NiCr2S4 (C2/m); r²SCAN; largest atomic magnetic moment 2.62 μ_B; saturation magnetisation μ_0M_s 0.00 T [measured: ordered moment 2 μB (monoclinic, for Cr, neutron diffraction)]
Cs2Ag2ZrTe4 (C222); r²SCAN; r2SCAN high-frequency relative permittivity 5.69